Computed values

Calculations on interstitial tantalum in monoclinic HfO2 (charge -2, spin 1/2, about C1 symmetry, nucleus: Hf with 7 O at 2.03 to 2.24 Å, 5.23 Å from the atom with the most spin) with DD-PBE0 on HSE06 geometries (remark: hardly checked against measurements for such a metal; this charge is never the stable one; the orbital term is left out, and may be large; the isotropic part lacks core polarization) yield a ¹⁷⁷Hf isotropic hyperfine parameter a_iso of 23.8 MHz and a ¹⁷⁷Hf anisotropic hyperfine parameter b (A∥ = a + 2b) of 1.44 MHz.